{"compound": "SiH3CH3* dissociation to SiH2CH3* + H* on the (112) face of Si-terminated tetragonal MoSi2 carrying 4.0 N(CH3)2 per nm²", "system": "1.24 nm² cell", "method": "r²SCAN+rVV10//rev-vdW-DF2", "remark": "the same calculation in rev-vdW-DF2 missed its lab check on clean surfaces' barriers; the barrier may be too high, as the path starts above the reactants' lowest state; the saddle has no imaginary mode on a rigid slab; the barrier may be too low, as DFT didn't follow the whole path", "reaction barrier measured from the adsorbed reactant [eV]": 0.95, "activation barrier for the back reaction starting from separately adsorbed products [eV]": 1.38, "ETS relative to the gas-phase reactant [eV]": 0.65}
{"compound": "AlN(0001), with three F for every four top Al atoms", "system": "N atom (bonded to 2 H and C, and to Al of the surface; donating 2 H bonds to F) of intact adsorbed aniline, coverage 1.00 per nm²", "method": "PBEsol ΔSCF on r²SCAN+rVV10 geometries", "remark": "not checked against measurements; the slab has an unscreened polarization field; a bond of the surface opens", "N 1s CLS vs. N bonded to 2 H and C in gaseous benzenamine [eV]": 1.61}
{"compound": "H occupying a subsurface interstitial site under ferromagnetic Ni(100)", "system": "1.8 H atoms/nm², most stable site up to 2.15 Å deep", "method": "rev-vdW-DF2", "H vibrational frequency (lowest of three modes, frozen lattice) [1/cm]": 740, "middle of three vibrational eigenfrequencies with only the H atom free to move [1/cm]": 797, "vibrational wavenumber of H in the frozen host (highest of its three modes) [1/cm]": 812}
{"compound": "reaction 1/2 [Al(CH3)2Cl]2(g) + 1/4 [CuCl]4(g) → Cu(s) + Al(CH3)Cl2(g) + CH3(g)", "method": "RPBE//rev-vdW-DF2", "remark": "this method missed its lab check, putting depositions too far uphill", "electronic energy change of the reaction, ΔE [eV]": 1.24, "Gibbs reaction energy at 200 °C, all gases at 1 bar each [eV]": 0.24, "Gibbs reaction energy at 300 °C, all gases at 1 bar each [eV]": 0.06, "Gibbs reaction energy at 400 °C, all gases at 1 bar each [eV]": -0.12}
{"compound": "Ho-substituted m-phase Hf0.5Zr0.5O2 (P21/c) with a Ho cation fraction of 12.5% and a compensating O-vacancy fraction of 3.12%", "system": "stress-free, one quasi-random Hf14Zr14Ho4O62 cell", "method": "r²SCAN+rVV10", "remark": "not checked against measurements", "shortest cell edge in the pseudocubic setting [angstrom]": 5.157, "intermediate pseudocubic lattice constant [angstrom]": 5.219, "long-axis lattice parameter of the pseudocubic cell [angstrom]": 5.310}
{"compound": "amorphous multicomponent oxide with In, Ga and Zn cations in a mole ratio of 1:3:2", "system": "O atom (bonded to 2 Ga and 1 Zn; 3.43 Å from the defect) at an O vacancy holding one H (charge -1; as H on metal; the missing O was bonded to 2 In, 1 Ga and 1 Zn; nearest metals Ga at 2.1 Å, In at 2.2 Å, Zn at 2.2 Å, In at 2.4 Å and Zn at 3.2 Å)", "method": "r2SCAN", "remark": "not checked against measurements; a learned potential made the glass; it may ionize in a larger cell; metals trap two of the electrons, and in HSE06 such forms are almost never as stable as charge +1; without the cell's charged background, about 0.2 eV higher per unit of positive charge; with the core hole its sign may differ", "O 1s XPS binding energy shift (initial-state approximation) referenced to the mean of all O sites in the defect-free film [eV]": -0.03, "initial-state O 1s core-level binding energy shift relative to the same atom in the defect-free structure [eV]": -0.35}
{"compound": "hexagonal gallium nitride", "system": "Rh in an interstitial position, charge +2, spin 1/2, about Cs symmetry, nucleus: Rh with 6 N at 2.15 to 2.41 Å and 6 Ga at 2.29 to 2.72 Å, part of the defect and with the most spin", "method": "r²SCAN on HSE06 geometries", "remark": "transition-metal guests' couplings missed their lab check; the orbital term is left out, and may be large", "A_iso(¹⁰³Rh) [MHz]": 46.9, "anisotropic ¹⁰³Rh hyperfine constant b (A∥ = a + 2b) [MHz]": -19.4}
{"compound": "Si28B6P4O75 model of BPSG with three B and two P for every 14 Si", "system": "reaction P=O + HCl → P(Cl)-OH of one molecule with one P=O bond, at one 1.46 Å bond picked as typical, with the attacked P bonded to 4 O, and the double bond's O to 1 P, before the molecule comes", "method": "r²SCAN+rVV10", "remark": "the glass is a bond-switching model", "Bader charge on the attacked P atom [e]": 3.76, "AIM charge on the O of the double bond [e]": -1.47}
{"compound": "Ni3Si (trinickel silicide)", "space_group": "Pm-3m", "system": "K substituting for Si, rich limits set by the pure elements or spontaneous vacancies, ignoring other compounds", "method": "PBEsol on r²SCAN geometries", "remark": "not checked against measurements", "K impurity formation energy in the Ni-rich limit, referenced to bulk K [eV]": 4.89, "K impurity formation energy in the Si-rich limit, referenced to bulk K [eV]": 7.01}
{"compound": "O vacancy plus added NH near the interface between amorphous Al2O3 and the amorphous SiO2 beneath it", "system": "0.6 Å into the amorphous Al2O3 from interface 1", "method": "HSE06", "remark": "one site in one model; not checked against measurements", "BE relative to a free NH radical (positive = bound), charge state +1 initial and final [eV]": 5.12, "BE relative to a free NH radical (positive = bound), charge state 0 initial and final [eV]": 5.94, "energy gained on binding a free NH radical with the Fermi energy at midgap in amorphous Al2O3 [eV]": 5.94, "Eb(NH) (free-radical reference, EF = E_CBM of a-Al2O3, positive if bound) [eV]": 5.94}
{"compound": "beta-gallium oxide", "space_group": "C2/m", "system": "Li substituting for Ga paired with Si substituting for Ga, charge +1, spin 1, on the Ga site with 4 O at a mean 1.84 Å and the Ga site with 4 O at a mean 1.84 Å, about C1 symmetry, nucleus: O with 2 Ga at 1.90 to 2.01 Å and 1 Li at 1.95 Å, 2.95 Å from the atom with the most spin", "method": "DD-PBE0 on HSE06 geometries", "isotropic ¹⁷O hyperfine constant A_iso [MHz]": -30.6, "uniaxial hyperfine constant b of the oxygen-17 nucleus (A∥ = a + 2b) [MHz]": -64.0, "oxygen-17 quadrupole coupling constant (QCC) [MHz]": -12.7, "integrated spin magnetization in the atom's Voronoi volume [electrons]": 0.842}
{"compound": "surface of amorphous HfO2, initially bare, where 0.8 O per nm² are each replaced by 2 F", "system": "recoil ejection of F from the surface, kick along the outward normal to the F atom, which has 2 F-Hf bonds to the surface and lies 0.57 Å below the highest atom, 1.19 nm² cell at 0 K", "method": "RPBE on r²SCAN geometries", "remark": "not checked against measurements; a learned potential made the glass", "unrelaxed binding energy of F (cost of removal as a neutral atom, all atoms fixed) [eV]": 7.02}
{"compound": "AbBcBbA BcCaCcB → AbBcBbA CaAbAaC interlayer slide in parallel bilayer WSi2N4", "system": "at +2% biaxial strain, sites lettered from the bottom, anions in capitals", "method": "r²SCAN+rVV10", "remark": "not checked against measurements", "τ_max for interlayer sliding [MPa]": 578, "2D elastic coefficient C11 for an individual layer [N/m]": 527.5, "2D elastic coefficient C12 for an individual layer [N/m]": 128.5}
{"compound": "uncharged 180° DW in SnS-type PbSnS2 monolayer (top sublayer Sn/S, bottom sublayer Pb/S)", "system": "started on a row with an upper metal, two walls per 10 cells", "method": "r²SCAN+rVV10", "remark": "not checked against measurements; the wall may be at a saddle, and functionals differ widely", "DW energy EDW (negative if the striped state is preferred) [meV/Å]": 20.53, "DW width, steepest-gradient estimate between rows [angstrom]": 8.1, "maximum polar displacement within a domain as a fraction of the single-domain value": 0.99}
{"compound": "Ga_Mo in free-standing monolayer 2H-MoTe2", "method": "HSE06", "remark": "such sites, shapes and spins missed their lab check", "net atomic charge of Ga from Bader analysis, charge state -1 [e]": 0.76, "shortest Ga–Te interatomic distance at charge -2 [angstrom]": 2.67, "net atomic charge of Ga from Bader analysis, charge state -2 [e]": 0.77}
{"compound": "O vacancy near the interface of a HfO2 and SiO2 bilayer on Si(001), HfO2 outermost", "system": "2.3 Å into the amorphous SiO2 from interface 3, the second interface of SiO2 with HfO2, at a site bonded to 2 Si", "method": "HSE06", "remark": "one site in one model; a metastable level; includes a wider rearrangement of the stack; not converged with the cell's size; this method missed its lab check; includes rebonding", "mass-weighted distortion ΔQ (+2/+1) [amu^½ Å]": 17.0}
{"compound": "chlorinated α-Al2O3(0001), with 5.1 terminal Cl and 5.1 bridging OH per nm²", "system": "surface O atom (bonded to 3 Al, and to Al of the adsorbate; 2.7 Å below the adsorbate-free surface's top heavy atom) beside the adsorbed product of the step O-H* + AlMe2(OiPr) → O-AlMe(OiPr)* + CH4, coverage 0.73 per nm²", "method": "r²SCAN+rVV10", "remark": "the product may have lower forms", "shortest O–Al bond [angstrom]": 1.81, "longest O–Al bond [angstrom]": 1.96, "oxygen–aluminum bond distance to the adsorbate [angstrom]": 2.20}
{"compound": "added oxygen atom in amorphous Cu50Ta50", "system": "in one cell, at the highest saddle of the easiest endless path, with nearby atoms Ta 1.98, Cu 2.02, Ta 2.06, Ta 2.18, Ta 2.46 Å away, without zero-point energy", "method": "PBEsol on rescaled r²SCAN geometries", "remark": "not checked against measurements; for H in metallic glasses such barriers are mostly above the measured ones; a learned potential made the glass", "activation energy for permeation per atom relative to triplet O2 gas [eV]": -2.02}
{"compound": "amorphous Ga-Zn oxide (Ga:Zn = 5:1)", "system": "Ga atom (with a share of the trapped electrons; neighbours O at 1.86, 1.91 and 1.92 Å; nearest metal Ga at 2.49 Å; 1.53 Å from the defect) at an O vacancy (charge 0; the missing O was bonded to 3 Ga; nearest metals Ga at 1.5 Å, Ga at 1.5 Å, Ga at 2.4 Å, Ga at 2.9 Å and Ga at 3.3 Å)", "method": "LAK ΔSCF on r²SCAN geometries", "remark": "not checked against measurements; a learned potential made the glass", "Ga 2p core-level binding energy shift relative to the Ga average in the defect-free film [eV]": -1.01}
{"compound": "cluster of 4 Pd atoms on Ag(111)", "system": "lowest flat-lying form", "method": "r²SCAN+rVV10", "shortest Pd-Pd bond length in the cluster [angstrom]": 2.70, "shortest distance to a surface Ag atom [angstrom]": 2.66, "overall charge state of the cluster from Bader charge analysis [e]": -0.51, "total Hirshfeld spin moment of the cluster [μ_B]": 0.0, "binding energy of the cluster to the surface, relative to the free cluster in the same frozen geometry (positive if bound) [eV]": 8.10}
{"compound": "amorphous ternary oxide containing indium and gallium in a mole ratio of 1 to 1", "system": "O atom (bonded to 3 In and 1 Ga; 2.65 Å from the defect) at an O vacancy with one H 3.2 Å away (charge -1; as H on metal; the missing O was bonded to 3 In and 1 Ga; the metals nearest to the vacant site are Ga at 1.7 Å, In at 1.8 Å, In at 2.5 Å, Ga at 3.6 Å and Ga at 3.7 Å)", "method": "HSE06 on r²SCAN geometries", "remark": "such values missed their lab check; a learned potential made the glass; metals trap two of the electrons, and in HSE06 such forms are almost never as stable as charge +1", "¹⁷O quadrupolar coupling constant C_Q [MHz]": -2.06}
{"compound": "polar orthorhombic (Pca21) Hf0.5Zr0.5O2 with Sr on 6.25% of the cation sites and compensating vacancies on 3.12% of the O sites", "system": "clamped to the polar phase's (111) plane at -2% biaxial strain, in its own lowest orientation, one quasi-random Hf15Zr15Sr2O62 cell", "method": "HSE06 on r²SCAN+rVV10 geometries", "remark": "not checked against measurements", "highest occupied level relative to that of the polar Pca2_1 film, aligned at the anions [eV]": 0.00, "CBM position referenced to the CBM of the polar Pca21 film, using anion alignment [eV]": 0.00}
{"compound": "β-silicon carbide", "system": "Fe substituting for Si, 3C polytype, charge 0, spin 2, about C3v symmetry", "method": "r²SCAN on HSE06 geometries", "remark": "may be spin-contaminated", "net spin magnetization summed over all C sites [electrons]": 0.40, "net spin magnetization summed over all Fe sites [electrons]": 3.35, "net spin magnetization summed over all Si sites [electrons]": 0.25}
{"compound": "WN (tungsten mononitride)", "space_group": "Pm-3m", "system": "Mg in an interstitial position", "method": "RPBE on r²SCAN geometries", "remark": "not checked against measurements", "Mg defect formation energy (reference: elemental bulk Mg) [eV]": -0.79}